First-principles data

Compound & Space group & Case & Theory & Remark & Result \\
\hline
orthorhombic Y₅Ni₂Sn & No. 69 & - & HISS & - & mean density of states in a window of roughly ±0.4 eV centred on EF 0.771 states/eV per atom \\
monoclinic ZrTi₂V₃C₆ & No. 12 & substitutional manganese impurity at the titanium site (Mn_Ti), on 1 of 4 sublattice sites & SevenNet-l3i5 (machine-learned potential) & - & substitutional energy 2.75 eV \\
RbNaCdO2 & C2/c & - & AM05 & - & conduction-band effective mass 0.31 m_e \\
monoclinic K₂Li₂ZrTe₄ & No. 5 & substitutional antimony impurity at the zirconium site (Sb_Zr), on 1 of 4 sublattice sites & MACE-MPA-0 (machine-learned potential) & - & substitutional energy 2.69 eV \\
trigonal Pb₂Bi₂S₃Po₂ & No. 164 & neutral hydrogen at an interstitial site (Hᵢ), 36-atom supercell, referenced to the pure elements & r²SCAN+rVV10 & doubtful: the cell's symmetry or starting geometry may have kept it from a lower structure & E_f 1.99 eV \\
(100)-oriented tetragonal CaNiAsN surface & No. 129 & 7.3-Å-thick slab & rVV10 & - & vacuum work function 3.39 eV \\
Ni3AgSn2Sb & Cm & (010) surface, 6.2 Å film & LDA & - & vacuum work function 4.63 eV \\
(010)-oriented orthorhombic ordered Si₀.₅Ge₀.₂₅Sn₀.₂₅ surface & No. 42 & 9.7 Å slab, dangling bonds saturated with H & r²SCAN & - & calculated E_gap 0.85 eV \\
tetragonal CoCu₇ & No. 139 & neutral copper-site vacancy (V_Cu) (site 3 of 3), 32-atom cell, Cu-rich growth conditions & r²SCAN & - & E_f 1.27 eV \\
(110)-oriented tetragonal Mg₃Y₂Sc surface & No. 123 & 10.4-Å-thick slab & mTASK & - & mean density of states in a window of roughly ±0.2 eV centred on EF 1.105 states/eV per atom \\
(010)-oriented monoclinic MgCd₄Se₂Te₃ surface & No. 8 & 6.7-Å-thick slab & r²SCAN & - & surface energy γ 0.34 J m⁻² \\
orthorhombic Cs₄Au₂AsP & No. 38 & - & r²SCAN & - & calculated E_gap 1.02 eV \\
rhombohedral CoPdNi₃ & No. 160 & - & LDA & - & mean density of states in a window of roughly ±0.2 eV centred on EF 1.386 states/eV per atom; spin polarization P close to the Fermi level -72.50 %; maximum atom-resolved spin moment 1.669 Bohr magnetons \\
monoclinic Sn₃Si₂GeN₈ & No. 8 & - & HSE & - & direction-averaged hole mass mh (harmonic mean) 0.681 m_e; VRH shear modulus G 129.2 GPa; Hill-averaged Young's modulus 328.0 GPa; energy relative to the composition-weighted average of Sn₃Ge₃N₈ and Sn₃Si₃N₈ in their Imm2 forms 18.31 meV atom⁻¹; VRH Poisson's ratio 0.269; estimated Vickers hardness (empirical correlation) 19.51 GPa \\
orthorhombic Ag₂In & No. 62 & neutral indium-on-silver antisite defect (In_Ag) (site 1 of 2), 24-atom cell, Ag-rich growth conditions & r²SCAN+D3(BJ)-ATM & - & E_f 0.59 eV \\
hexagonal CaPtAs & No. 187 & neutral calcium-site vacancy (V_Ca), 24 atoms per supercell & rMS-RPBEl & doubtful & mean density of states in a window of roughly ±0.4 eV centred on EF 0.449 states/eV per atom \\
NbMo & Pm-3m & - & PET-OMAD-S (machine-learned potential) & - & formation enthalpy -0.11 eV/atom \\
monoclinic Rb₂CaZn₂S₄ & No. 12 & - & GGA-PBEsol & - & K0 33 GPa \\
triclinic Mo₂V₂S₅Se₃ & No. 1 & substitutional antimony impurity at the molybdenum site (Sb_Mo) (next to 3 S and 3 Se), on 1 of 4 sublattice sites & HSE06+D3(BJ) & doubtful: the cell isn't fully relaxed & mean density of states in a window of roughly ±0.4 eV centred on EF 0.259 states/eV per atom \\
orthorhombic Si₇C₅Ge₂ & No. 44 & substitutional antimony impurity at the germanium site (Sb_Ge), on 1 of 4 sublattice sites & r²SCAN+SOC & doubtful: it includes the strain energy of another functional's geometry & substitutional energy 0.98 eV \\
(110)-oriented tetragonal Sr₃MgIn₂ surface & No. 123 & 8.6-Å-thick slab & r²SCAN & - & vacuum work function 3.12 eV \\
CaGe2O5 & Pbam & Se substituting for Ge (6-fold site), 1 in 8 & WC & doubtful: it includes the strain energy of another functional's geometry & substitutional energy 3.98 eV \\
(11-20)-oriented rhombohedral AgInSn surface & No. 160 & 5.0-Å-thick slab & r²SCAN+SOC & doubtful: it includes the strain energy of another functional's geometry & surface energy γ 0.41 J m⁻² \\
monoclinic NaCu₂H₂Se₂O₁₀ & No. 12 & neutral oxygen-site vacancy (V_O) (site 1 of 4), 34-atom supercell, referenced to the pure elements & SevenNet-l3i5 (machine-learned potential) & - & E_f 3.09 eV \\